First-principles data

DD-r2SCAN run on monoclinic GaInO₄Zn in P2/m, Cr dopant on a Ga site, with its cations ordered, net spin 2 μB at charge +1 and 3 μB at charge 0 (remark: such barriers missed their lab check, and real ones can be far lower) finished: classical thermal barrier for electron capture from the 1D configuration-coordinate model, starting charge state +1 = 0.02 eV, activation barrier for capture of an electron at charge +1, Marcus model = 0.03 eV, ΔE_b for hole capture, q = 0 (classical, from potential energy curves along the configuration coordinate) = 0.16 eV, Marcus barrier for hole capture in charge state 0 = 0.11 eV
DFT (r2SCAN) run on amorphous Ga-Zn-O with Ga:Zn = 1:1, O atom (bonded to 1 Ga and 2 Zn; 2.44 Å from the defect) at interstitial H (charge +1; as a hydroxyl; nearest metals Zn at 2.4 Å, Zn at 2.4 Å, Zn at 2.5 Å, Ga at 2.6 Å and Ga at 2.7 Å) (remark: not checked against measurements; a learned potential made the glass; includes a lasting rearrangement of the glass; without the cell's charged background, about 0.2 eV higher per unit of positive charge; with the core hole its sign may differ) finished: initial-state ΔBE(O 1s) vs. the O mean in the defect-free film = -0.39 eV, initial-state O 1s core-level binding energy shift relative to the same atom in the defect-free structure = 0.21 eV
PBE0-D3(BJ)/SMD//B3LYP-D4 with 12 explicit outer waters run on aqueous equilibrium [SbCl3(H2O)] + Cl⁻ ⇌ [SbCl4(H2O)]⁻ (remark: the same calculation in ωB97M-V/SMD missed its lab check; the method's mean absolute error on like measurements is 2.2 log units) finished: log stability constant (log₁₀ K) at 25 °C = 0.2
DFT (r2SCAN) run on Pca2₁ Hf₀.₅Zr₀.₅O₂, (101) film at -3% biaxial strain, one quasi-random Hf16Zr16O64 cell (remark: not checked against measurements) finished: cell parameter a = 5.266 Å, b-axis length = 4.899 Å, cell length c = 5.073 Å
ωB97M-V without VV10//ωB97X-D3(BJ) run on gaseous As(OMe)3, name: trimethoxyarsine (remark: not checked against measurements) finished: electronic contribution to the mean static polarizability = 12.1 Å^3
HSE06 ΔSCF on r2SCAN+rVV10 geometries run on 2×1-reconstructed Si(100) slab with both atoms of every dimer singly H-terminated, Cl atom (in Cl3Sn; bonded to Sn; one of 3 alike) of reacted SnCl4 (split into Cl3Sn (on Si) and Cl (on Si)), coverage 0.85 per nm² (remark: not checked against measurements; other products may be lower) finished: E_B(Cl 2p3/2) − E_B(Cl 2p3/2, Cl bonded to Sn in SnCl₄ gas) = -2.95 eV
r2SCAN+rVV10 run on PhEt adsorbed on α-cristobalite SiO2(101) with 4.9 single silanols per nm², coverage 0.61 per nm², intact finished: total Bader charge summed over the adsorbate atoms, net of nuclear charge = 0.05 e, VL shift upon adsorption = -0.26 eV
r2SCAN + transition-state theory with a kT/h prefactor run on normal Al-O bond near the interface of a-Al₂O₃ on a-In₃GaZn₂O₈, 2.8 Å into the amorphous Al2O3 from interface 2, total charge 0, reaction: Al-O + H2 → Al-H + H-O (remark: one path at one site in one model; not checked against measurements) finished: log10 of the forward rate constant (s⁻¹) from the ZPE-corrected barrier at 125 °C = 5.1, log10 of the forward rate constant (s⁻¹) from the ZPE-corrected barrier at 400 °C = 8.5
PBEsol ΔSCF on r2SCAN+rVV10 geometries run on gaseous (benzene)(1,3-cyclohexadiene)ruthenium (Ru(C6H6)(chd)), C atom (bonded to H, 2 C and Ru; C-C 1.41 to 1.42 Å, C-Ru 2.24 Å; one of 6 alike), isolated molecule (remark: its lab check passed, but lacked some of these elements) finished: C 1s CEBE (vs. vacuum, calibrated to one measured line) = 290.36 eV, shift in C 1s core ionisation energy relative to carbon attached to 4 H in CH₄ gas = -0.48 eV
RPBE//rev-vdW-DF2 run on Ni(CH₃CH(CH₃)NC(CH₃)NC(CH₃)CH₃)(ads) on NiAl(110) (Al/Ni-terminated) (remark: the same calculation in rev-vdW-DF2 missed its lab check) finished: formation energy w.r.t. Ni(s) + CH₄(g) + NH₃(g) + H₂(g) = 10.28 eV
ωB97M(2)//PBE0-D3(BJ) run on gas-phase reaction Hf(MeCp)H3 → Hf(MeCp)H2 + H (remark: not checked against measurements) finished: enthalpy of bond dissociation at 298 K = 333.4 kJ/mol
DFT (r2SCAN) run on O₂_i molecule in a-In-Ga-Zn-O at an In:Ga:Zn atomic ratio of 2:3:1, at a site beside a void where it rests at charge 0 as a triplet O2 molecule, with O bonded to no metal, and O bonded to no metal, Fermi level at the conduction band minimum, against O2 gas (remark: a learned potential made the glass; not checked against measurements, and a related check on crystals missed; without dispersion; one site in one model) finished: defect formation energy E^f[X^q] for q = 0 = -0.09 eV, defect formation energy E^f[X^q] for q = -1 = -0.27 eV, defect formation energy E^f[X^q] for q = -2 = -0.47 eV
DFT (PBEsol) run on IrAl in Pm-3m, randomly placed Al vacancies, 2.8 per 100 lattice sites, or 6% of the Al sites finished: volumetric mass density = 13.7 g/cc, volume dilatation referred to a perfect lattice of as many sites (uncertain by no less than 0.5 percentage points) = -1.5 %
optB88-vdW//rev-vdW-DF2 run on SiF₄ adsorbed on Si-terminated IrSi(011) (axes b < a < c) (remark: the same calculation in rev-vdW-DF2 missed its lab check on binding energies) finished: ΔG of adsorption at 200 °C and a pressure of 10 Pa, harmonic adsorbate model = 0.76 eV, ΔG of adsorption at 300 °C and a pressure of 10 Pa, harmonic adsorbate model = 0.97 eV, ΔG of adsorption at 400 °C and a pressure of 10 Pa, harmonic adsorbate model = 1.17 eV
transition-state theory on optB88-vdW//r2SCAN+rVV10 run on bare W(110), bis(tert-butylimido)bis(dimethylamido)molybdenum adsorbed on a full inhibitor layer of (dimethylamino)trimethylsilane (bound by SiMe3(NMe2) → SiC5H14N* + ½ H2; 2.0 per nm²), 1.48 nm² cell (remark: not checked against measurements; its electronic state is in doubt; with estimated vibrations) finished: log10 of the first-order rate constant for molecular desorption in s⁻¹ at 150 °C = 9.7, log10 of the first-order rate constant for molecular desorption in s⁻¹ at 250 °C = 11.6, log10 of the first-order rate constant for molecular desorption in s⁻¹ at 350 °C = 12.9
HSE06 + one-dimensional multiphonon theory run on orthorhombic HfO₂ in Pca2₁, O vacancy defect, on the O site with 4 Hf neighbours at a mean 2.18 Å, net spin 1 μB at charge +1 and 0 μB at charge 0, in a metastable form at charge +1 (remark: other routes probably dominate; depends on where the coupling is taken; such values missed their lab check badly, and real capture can be far faster) finished: electron capture cross-section σ_n at 300 K via direct multiphonon emission, defect charge q = +1 before capture = 8.4e-18 cm², electron capture cross-section σ_n at 150 K via direct multiphonon emission, defect charge q = +1 before capture = 2.3e-18 cm², electron capture cross-section σ_n at 450 K via direct multiphonon emission, defect charge q = +1 before capture = 3.3e-17 cm², direct multiphonon rate coefficient for electron capture at T = 300 K into the defect with initial charge q = +1 = 7.1e-11 cm³/s, E_a of the electron capture cross section around 300 K, defect initially in charge state +1 = 0.08 eV
DFT (r2SCAN) run on a-In–Ga–Zn–O with cation ratio In:Ga:Zn = 4:1:1, O atom (bonded to 2 Ga and 1 Zn; 2.54 Å from the defect) at an O vacancy holding one H (charge -1; as H on metal; the missing O was bonded to 2 In and 2 Ga; nearest metals Ga at 1.8 Å, Ga at 2.2 Å, In at 2.3 Å, In at 2.3 Å and Ga at 3.4 Å) (remark: not checked against measurements; a learned potential made the glass; the structure isn't a minimum in HSE06; it may ionize in a larger cell; metals trap two of the electrons, and in HSE06 such forms are almost never as stable as charge +1; without the cell's charged background, about 0.2 eV higher per unit of positive charge; with the core hole its sign may differ) finished: initial-state ΔBE(O 1s) vs. the O mean in the defect-free film = -0.22 eV, initial-state O 1s core-level binding energy shift relative to the same atom in the defect-free structure = -0.02 eV
DFT (r2SCAN) run on tetragonal (P42/nmc) HfO2 with Ti on 6.25% of the cation sites, clamped to the polar phase's (111) plane at 0% biaxial strain, in its own lowest orientation, one quasi-random Hf30Ti2O64 cell (remark: the same calculation in r2SCAN+rVV10 missed its lab check; the tetragonal cell is distorted, and is tetragonal only on average; functionals disagree widely) finished: ε_r^S (static, mean) = 72.3, out-of-plane static dielectric constant (constant strain, fourfold axis ~55° from the surface normal) = 41.1, minimum principal value of the static relative permittivity tensor at fixed strain = 18.5, intermediate principal static dielectric constant (strain-clamped) = 51.6, largest principal static dielectric constant at fixed strain = 146.8
optB88-vdW//rev-vdW-DF2 run on reaction Ru(EtCp)(dmpd)* → Ru(CH3C(CH)CHC(CH2)CH3)(EtCp)* + H* on Ru(10-15), dmpd: 2,4-dimethylpentadienyl (remark: this method puts whole depositions too far uphill) finished: reaction energy for separately adsorbed reactants and products = -1.31 eV
rev-vdW-DF2 run on AlI adsorbed on Mo(321) (remark: this method missed its lab check on binding energies) finished: ΔG of adsorption at 200 °C and a pressure of 10 Pa, harmonic adsorbate model = -2.84 eV, ΔG of adsorption at 300 °C and a pressure of 10 Pa, harmonic adsorbate model = -2.59 eV, ΔG of adsorption at 400 °C and a pressure of 10 Pa, harmonic adsorbate model = -2.35 eV
PBE0-D3(BJ)/SMD//B3LYP-D4 run on neutral hydrolysis of the Ge–N bond of Ge(OH)₃-NH₂ (a model cluster for the oxidized germanium nitride surface) in water, 3 further explicit waters, in pure water, associative path (remark: this method missed its lab check; the change with temperature is unreliable) finished: log10 of the Eyring rate constant per bond (s⁻¹) in pure water at 80 °C = 5.8, log10 of the Eyring rate constant per bond (s⁻¹) in pure water at 160 °C = 5.5
DFT (r2SCAN) run on Ta in P42/mnm, dissolved Si (remark: this method missed its lab check) finished: equilibrium activation enthalpy of interstitial diffusion, with its most stable site as the zero of energy = 3.72 eV
r2SCAN+rVV10 run on isolated platinum atom on a free-standing hexagonal BN monolayer with a single nitrogen vacancy, where it lands from above (remark: this method missed its lab check) finished: z − z_mid, with z_mid the mid-plane of the sheet = 1.51 Å
HSE06 on r2SCAN geometries run on amorphous In-Zn-O with In:Zn = 2:1, O atom (bonded to 2 In and 1 Zn; 3.52 Å from the defect) at an O vacancy (charge +2; the missing O was bonded to 4 In; nearest metals In at 2.0 Å, In at 2.1 Å, In at 2.3 Å, In at 2.6 Å and In at 3.4 Å) (remark: such values missed their lab check; a learned potential made the glass) finished: oxygen-17 quadrupolar coupling C_Q = 5.34 MHz